Computed values

compound; symmetry; case; theory; remark; result
BaZrO3 perovskite with 2 In on Zr sites and 1 oxygen vacancy per 8 f.u.; -; minimum-energy arrangement among those tried, cell and ions relaxed to zero stress, Pmm2; r²SCAN+rVV10; "not checked against measurements; its symmetry isn't settled"; max. O displacement from ideal site 0.25 Å
amorphous indium gallium zinc oxide with an atomic ratio of In:Ga:Zn = 2:3:1; -; "In atom (bonded to 6 O; to 5 O without the defect; 2.66 Å from the defect) at interstitial H (charge -1; as a hydroxyl; nearest metals In at 2.6 Å, In at 2.7 Å, In at 2.7 Å, In at 2.8 Å and In at 2.9 Å)"; r²SCAN; "such values missed their lab check, which had only other elements; a learned potential made the glass; it may ionize in a larger cell; metals trap two of the electrons, and in HSE06 such forms are almost never as stable as charge +1; includes a lasting rearrangement of the glass"; "C_Q(¹¹⁵In) 167 MHz; electric-field-gradient (EFG) asymmetry η 0.53"
hydroxylated hexagonal La2O3(0001), with 10.0 OH per nm²; -; "band of the antisymmetric Hf-O stretch of O bonded to Hf and three La (mixed with the antisymmetric La-O stretch of O bonded to Hf and three La; one mode per cell) at the reacting site after the step O-H* + O-HfCl3* → (O)2HfCl2* + HCl (earlier: HfCl4 binds at O-H and loses Cl as HCl), 1.2 nm² cell"; PBEsol; "not checked against measurements; one of several forms of this termination; the product may have lower forms; less sure, as it couples to atoms that were held"; out-of-plane IR intensity per cell 0.6 km/mol
Ge4SSe3; P-1; Mo_Ge defect, chemically ordered alloy, 2i position bonded to 1 sulfur and 2 selenium atoms at 2.53 Å on average, referenced to the pure elemental phases; rev-vdW-DF2 with HSE06 band edges; not checked against measurements; "formation energy (E_F = E_g/2) 1.62 eV; preferred defect charge q with the electron chemical potential at mid-gap 0.00 e"
orthorhombic (Pca2_1) Hf0.5Zr0.5O2(001) ferroelectric capacitor with Ti-terminated TiN(111) electrodes at zero bias; -; 8 cation planes thick, ordered alloy, rock-salt TiN strained to fit the film, abrupt single-domain model, polarization counted from cubic fluorite, with Pt in place of the metal of the electrode's first plane at its top interface, polarized toward the top interface, planes counted from the interface that the polarization points away from; r²SCAN+rVV10; "not checked against measurements; an electrode reconstructed"; "mean Bader charge per cation in cation plane 1 2.26 e; mean Bader charge per cation in cation plane 2 2.66 e; mean Bader charge per cation in cation plane 3 2.66 e; mean Bader charge per cation in cation plane 4 2.67 e; mean Bader charge per cation in cation plane 5 2.67 e; mean Bader charge per cation in cation plane 6 2.67 e"
Me3SiCl/Re(0001) (clean surface); -; coverage 0.95 per nm², reacted: split into SiC3H9 (on Re) and Cl (on Re), 1 Si-Cl bond opened; rev-vdW-DF2; "the same calculation in r2SCAN+rVV10 missed its lab check; other products may be lower"; adsorption energy with surface reaction, referenced to the gas-phase molecule (exothermic negative) -1.78 eV
(10-10) surface of ruthenium carrying 1.1 F per nm² on the terrace; -; etch step *RuF3 + *F → RuF4(g) (the Ru is an adatom, and takes F from the terrace), cell area 0.92 nm²; transition-state theory on RPBE//r²SCAN+rVV10; "not checked against measurements; a higher saddle may lie on the way; its electronic state is in doubt; r2SCAN+rVV10's magnetism here may be an artefact; the initial surface has a lower form; the products lie above the transition state"; "base-10 logarithm of the rate constant over the barrier, in s⁻¹, at 25 °C 10.5; base-10 logarithm of the rate constant over the barrier, in s⁻¹, at 250 °C 11.4; base-10 logarithm of the rate constant over the barrier, in s⁻¹, at 600 °C 11.9"
α-quartz germanium(IV) oxide; -; P_Ge-V_Ge associate, charge -1, atom: P with 4 O at 1.47 to 1.60 Å, part of the defect; r²SCAN; -; ground-state partial charge on phosphorus from Bader analysis 3.75 e
P on the Si site at the coincidence interface between tetragonal WSi2(110) and Ta-terminated TaN(0001) in the WC structure; -; interfacial solute density of one atom per 0.71 nm², 4:9 surface cells in coincidence at 0.2°, TaN side strained by 3.1% and 2.3%; PBEsol; "the same calculation in r2SCAN missed its lab check; an idealized interface, with no sites tried inside the TaN; the conductor would break within itself first"; Rice-Wang embrittlement energy per solute atom, signed negative for embrittlers and positive for cohesion enhancers, solute ending up on the TaN fracture surface -0.86 eV
Co substituting for Ru at the Σ5 (210)[001] symmetric tilt grain boundary in CsCl-type RuAl; -; 2.51 solute atoms per nm²; PBEsol + Landauer transport; "the same calculation in r2SCAN missed its lab check on pure metals' clean boundaries; the functionals differ widely on the added resistance; what a magnetic solute adds depends strongly on the functional; may not be converged; its magnetic state is unsure"; "solute contribution to the specific grain boundary resistance 0.2 fΩ m²; ASR (area-specific resistance) 1.90 fΩ m²; 1 − T̄ (T̄ = mean electron transmission probability) 71.8 %; specific Landauer conductance (per unit area) 0.3786 ×10¹⁵ S/m²"
Si2N2O; Cmc21; Ni on Si's site, net spin 3 μB at charge -1 and 2 μB at charge -2; r²SCAN; "from an extrapolated curve; such barriers missed their lab check, and real ones can be far lower"; "classical thermal barrier for electron capture from the 1D configuration-coordinate model, starting charge state -1 1.05 eV; classical thermal barrier for hole capture from the 1D configuration-coordinate model, starting charge state -2 1.87 eV"
titanium(III) nitride; Fm-3m; ordered alloy formed by replacing 1 out of every 8 N atoms with O, neutral Ti8N7O cell of symmetry Fm-3m; r²SCAN; good to about 1 Å³; ΔV per O atom vs. the undoped host 0.9 Å3
As vacancy close to the interface between Al2O3 and the As-terminated GaAs(001) surface; -; 3.6 Å into the GaAs from interface 1, the upper As-terminated (001) face of GaAs against Al2O3, at a site bonded to 4 Ga, Fermi level at the VBM of GaAs, against grey As; HISS; "one site in one model; includes a wider rearrangement of the stack; the defect moves or rebonds away from this site; not checked against measurements"; E_f (q = +1) 2.64 eV
tantalum(III) nitride; P-62m; Cd_Ta defect, lowest-energy inequivalent site; r²SCAN; "not checked against measurements; may not be converged with the cell's size"; Cd impurity formation energy, referenced to bulk Cd and bulk Ta 4.33 eV
amorphous In-Zn-O with In:Zn = 1:2; -; Zn atom (bonded to 4 O at 1.95 to 1.98 Å), quenched structure 4, no defects; HSE06 on r²SCAN geometries; "such values missed their lab check; a learned potential made the glass"; ⁶⁷Zn NMR quadrupolar coupling parameter C_Q -10.3 MHz
amorphous Ga-Zn-O with Ga:Zn = 1:5; -; O atom (neighbours Zn at 1.94 Å (which has 4 O), Zn at 1.96 Å (4 O), Zn at 1.97 Å (4 O), Zn at 1.99 Å (4 O)), quenched structure 7, no defects, broadening of 1 eV, energy axis shifted so the ZnO peak matches experiment; LAK with a full core hole on r²SCAN geometries; "such values missed their lab check; a learned potential made the glass"; "onset energy of the oxygen K-edge NEXAFS spectrum at the 0.25 Mb level 532.32 eV; centroid energy of the O K-edge absorption spectrum between 528 and 548 eV 538.55 eV; X-ray absorption peak energy E_p (O K edge, 1st of 2 peaks) 534.9 eV; position of the 2nd of 2 oxygen K-edge absorption peaks 543.0 eV"
Ge-Ge bond oxidation of GeH2(OH)-GeH3 (germanium cluster model) by H2O2 with HF in aqueous solution; -; 3 more explicit waters, c(etchant) = 1 mol/L, etchant preassembled, oxidation in multiple steps; PBE0-D3(BJ)/SMD//B3LYP-D4; "this method missed its lab check; no saddle was found, so a constrained structure stands in for it"; G(TS1) − G(separated reactants) for Ge–O bond formation with H transfer at 25 °C 58.9 kJ/mol
CH3OH* dissociation to CH3O* + H* on Cl/Rh(211) with 5.6 Cl atoms/nm²; -; A = 1.07 nm²; RPBE//rev-vdW-DF2; any barrier to entering the layer is left out; E_a,app (from the gas-phase reactant) 1.14 eV
TiAl3; I4/mmm; dissolved Os, rich limits set by the pure elements or spontaneous vacancies, ignoring other compounds; PBEsol on r²SCAN geometries; "the same calculation in r2SCAN missed its lab check; this route is in doubt"; "Q (V_Al mechanism, equilibrium, Ti-rich, from the most stable site) 2.91 eV; activation energy for Al-vacancy-mediated diffusion at equilibrium under Al-rich conditions, referenced to the most stable site 4.99 eV"
tantalum disilicide; P6222; suspended (10-11)-oriented film, 1.13 nm in thickness,, [1-210] transport at 300 K, 29-atomic-layer slab with two Si-terminated surfaces, each cleaved 0.67 Å above the underlying Si layer; PBEsol on rescaled r²SCAN geometries; not checked against measurements; "ballistic electrical conductance per unit transverse length 3.67 G₀/nm; ballistic conductance per unit area 0.253 ×10¹⁵ S/m²; Sharvin conductance per unit area relative to the bulk value 0.676; fraction of bulk conductivity at the same constant scattering time 0.329"
the first transition state in the aqueous cleavage of the Si-N bond of SiF3-NHSiF3 (a cluster model of silicon nitride) by F⁻; -; "3 further explicit waters, etchant at 1 mol/L, associative path; at this point: Si-F forms"; ωB97M-V/SMD//B3LYP-D4; -; "Wiberg bond order between the central Si and the leaving N 0.79; intrinsic atomic orbital (IAO) charge on the Si center 2.09 e; IAO charge on the leaving N -1.26 e; Wiberg bond index of the forming Si–F bond 0.05"
HfO2/SiO2 on strained Si0.5Ge0.5(001) lattice-matched in plane to Si; -; "O atom (bonded to 3 Hf at 1.97 to 2.27 Å; 3.6 Å into the amorphous HfO2 from the SiO2/HfO2 interface nearest the channel's lower face) in a stack"; HSE06; "one small model of the interface; the alloy is an ordered stand-in"; ground-state IAO charge of O -0.74 e
gas-phase ligand exchange Rh(hfac)(CO)2 + SiH3N(CH3)2 → Rh(N(CH3)2)(CO)2 + SiH3OC(CF3)(CHC(CF3)(O)); -; hfac: hexafluoroacetylacetonate; collision-limit rate theory on ωB97M-V//ωB97X-D3(BJ); "not checked against measurements; no saddle was found, and the real rate may be far lower"; "log10 of an upper limit on the reaction probability per collision at 100 °C in the high-pressure limit -20.3; log10 of an upper limit on the reaction probability per collision at 200 °C in the high-pressure limit -15.8; log10 of an upper limit on the reaction probability per collision at 300 °C in the high-pressure limit -12.9; log10 of an upper limit on the reaction probability per collision at 400 °C in the high-pressure limit -10.8"
gaseous GaMe2(dmae); -; name: (2-dimethylaminoethoxo)dimethylgallium; binary-encounter-Bethe (BEB) theory on G0W0 levels//ωB97X-D3(BJ); this method missed its lab check; peak total electron-impact ionisation cross-section 25.0 Å²
amorphous indium gallium zinc oxide with an atomic ratio of In:Ga:Zn = 2:1:3; -; In atom (bonded to 6 O at 2.09 to 2.47 Å), quenched structure 6, no defects; HSE06 on r²SCAN geometries; "such values missed their lab check, which had only other elements; a learned potential made the glass; the sign means little, as η is near 1"; C_Q(¹¹⁵In) 130 MHz
amorphous indium gallium zinc oxide with an atomic ratio of In:Ga:Zn = 2:1:2; -; O atom (bonded to 1 In, 1 Ga and 2 Zn at 1.88 to 2.23 Å), quenched structure 5, no defects; HSE06 on r²SCAN geometries; "such values missed their lab check; a learned potential made the glass"; ¹⁷O quadrupolar coupling constant C_Q -2.42 MHz
monoclinic gallium sesquioxide; -; C_O-Zn_Ga associate, charge +3, on the O site with 3 Ga at 1.84 to 1.94 Å and the Ga site with 4 O at 1.84 to 1.87 Å, atom: C with 3 O at 1.28 to 1.31 Å, part of the defect; r²SCAN ΔSCF; "such values missed their lab check; less sure, as charge may have moved towards the hole"; "C 1s core-level binding energy shift relative to interstitial C in charge state +4 -0.64 eV; C 1s XPS shift due to final-state effects (referenced to interstitial carbon in the +4 charge state) 0.13 eV"
F-terminated α-Al2O3(0001) (15.3 F/nm²); -; ligand transfer F* + AlCl2(CH3) → Cl* + AlFCl(CH3), which hands Cl to a top Al atom (originally bonded to 3 O and 3 F), cell area 1.37 nm²; rev-vdW-DF2//r²SCAN+rVV10; not checked against measurements; "adsorption energy before reaction (negative if bound) -0.33 eV; reaction energy from the separated reactants to the separated products, in the surface's lowest form found 0.84 eV"
AuAl2; Fm-3m; -; r²SCAN; not checked against measurements; bulk ballistic conductance per unit area along [110] at 300 K 0.712 ×10¹⁵ S/m²
single interstitial Ru atom in a-GeSe; -; in charge state +3, E_F = (E_VBM + E_CBM)/2, averaged over the most favourable site per cell; r²SCAN; "not checked against measurements; a learned potential made the glass; charge or spin leaves the guest in some cells"; "solution energy relative to bulk Ru 0.50 eV; solution energy referenced to the isolated Ru atom -5.77 eV"
hydroxylated m-HfO2(-111) surface (OH coverage: 2.3 nm⁻² terminal, 2.3 nm⁻² bridging); -; "band of the rock of CH3 bonded to C (mixed with the twist of CH2 bonded to C and Ga; bend of OH bonded to Ga and Hf; 4 modes per cell) at the reacting site after the step O-H* + GaEt3 → O-GaEt2* + C2H6, simulation cell of 1.3 nm²"; r²SCAN+rVV10; "not checked against measurements; the product may have lower forms"; out-of-plane IR intensity per cell 31 km/mol
hafnium zirconate; Pc; Ta_Hf-O_i associate, atomically ordered alloy, global-minimum geometry for each charge state q; DD-r²SCAN; not checked against measurements; "(2−/−) double acceptor level above the valence band 5.29 eV; pressure coefficient of the (-1/-2) transition level relative to the valence band maximum 24 meV/GPa; d[E_C − ε(-1/-2)]/dP -11 meV/GPa"